{"formula": "hydrolysis of the Si–Cl bond in Si(SiH3)3–Cl (a cluster model of halogen-etched silicon) in aqueous solution", "case": "4 additional explicit water molecules, pure water, associative mechanism", "xc": "ωB97M-V/SMD//B3LYP-D4", "remark": "this method missed its lab check", "largest free energy barrier at 25 °C measured from the reactants or any preceding minimum [kJ/mol]": 27.8, "per-bond log10 TST rate (rate in s⁻¹) in water alone at T = 25 °C": 7.9}
{"formula": "AlH(CH3) on dmap-precovered (2.2 nm⁻²) Al-terminated θ-CuAl2(001)", "case": "1.83 nm² cell, dmap: 1-dimethylamino-2-propoxide", "xc": "r2SCAN+rVV10//rev-vdW-DF2", "remark": "the same calculation in rev-vdW-DF2 missed its lab check on clean surfaces; the surface itself rearranges", "formation energy referenced to solid aluminum and CH4 gas [eV]": -0.14}